At the LAK on r²SCAN geometries level, an O atom (bonded to 1 Ga and 2 Zn; 3.81 Å from the defect) at interstitial H (charge +1; as a hydroxyl; nearest metals Ga at 2.5 Å, In at 2.7 Å, In at 2.7 Å, In at 2.8 Å and Zn at 3.1 Å) in InGaZnO$_{4}$ in a low-density amorphous state at 5.53 g/cm³ (remark: such values missed their lab check; a learned potential made the glass) shows a quadrupole coupling C_Q of ¹⁷O of 5.11 MHz.